Calculated properties

Within SCAN+rVV10, a neutral O interstitial in FrYO2 (space group P63/mmc) (32-atom cell) is found to have a net spin moment of the cell of 2 μB and a largest spin moment on one atom of 0.881 μB. Within r2SCAN, the (001) facet of VFePt2 (space group Pmmn, No. 59) (9.4 Å film) (remark: doubtful) is found to have a net magnetic moment of 0.36 μB/atom. Within MS1, a sheet of Co2NiTe6 (space group P-31m) (1 layer) (remark: doubtful: it includes the strain energy of another functional's geometry) is found to have a formation energy of -0.26 eV/atom. ordered Sn0.75Ge0.25Te (space group P4/mmm, No. 123) was studied in SG4, where its computed band gap equals 0.00 eV. Within PBEsol, Ga substituting for B in BaSrPt8B2 (space group P6/mmm) (1 in 6) is found to have a substitution energy of 0.66 eV. Within LDA, the (010) facet of Cs2Al2P2S (space group C2/m, No. 12) (4.0 Å film) is found to have an ionization energy of 3.36 eV. Within vdW-DF2, the neutral gold vacancy in YAuBi2 (space group P4/mmm, No. 123) (32-atom cell, from the pure elements) (remark: doubtful: it includes the strain energy of another functional's geometry) is found to have a formation energy of -0.02 eV. Within PBEsol, the neutral platinum vacancy in Pt2Pd9Ag (space group P4/mmm, No. 123) (24-atom cell) is found to have a density of states within about 0.4 eV of the Fermi level of 1.471 states/eV per atom.